First-principles data

When B2 AuY in Pm3̄m is calculated with AM05, the electronic DOS in a window of about ±0.2 eV centered on the Fermi energy is 0.606 states/eV per atom, the average electron speed at the Fermi level is 6.049 10⁵ m/s, the G_VRH is 40.67 GPa, the aggregate Young's modulus Y (VRH) is 108.0 GPa, the c11 is 151.0 GPa and the c12 is 80.62 GPa.
When PrN in Fm3̄m is calculated with GGA-PBE, the electronic DOS in a window of about ±0.2 eV centered on the Fermi energy is 2.725 states/eV per atom, the average electron speed at the Fermi level is 0.571 10⁵ m/s, the spin polarisation near the Fermi level is 93.95 %, the G_VRH is 69.52 GPa, the aggregate Young's modulus Y (VRH) is 174.4 GPa and the c11 is 216.7 GPa.
We ran PET-OMat-S (machine-learned potential) on brookite TiO₂ (-4.5% biaxial strain in the (001) plane, other dimensions held) and found that its strain-induced change in total energy is 65.38 meV/atom and its avg. in-plane stress (+ = tension) is -22.47 GPa.
When HfCr2N3 in I4/mmm is calculated with PET-OMat-S (machine-learned potential), the lowest q = 0 optical phonon frequency ν_opt (minus sign if imaginary) is 58.75 cm⁻¹.
We ran GW (G0W0@PBE) on NbInO₄ in P4̄m2 and found that its theoretical electronic band gap is 3.04 eV.
We ran SevenNet-l3i5 (machine-learned potential) on Ba₂SbTaO₆ in Fm3̄m (at 10 GPa) and found that its atomic volume is 14.9 Å³ per atom.
We ran PET-OMAD-S (machine-learned potential) on Ta₃ZrSi₄ in Pmm2 (at 8 GPa) (remark: doubtful: it relaxed to a cell whose proportions differ from the given one's by over 8%) and found that its atomic volume is 15.4 Å³ per atom.
When Ge₃Ta₅C₅Sn₃ in P3m1 (at 8 GPa) is calculated with rev-vdW-DF2, the lattice parameter a is 3.251 Å, the unit-cell parameter c is 29.08 Å, the ρ_calc is 9.601 g/cm³, the average nearest-neighbor distance is 2.195 Å, the shortest Ta nearest-neighbour distance is 2.019 Å and the longest Ta bond length in the first coordination shell is 2.721 Å.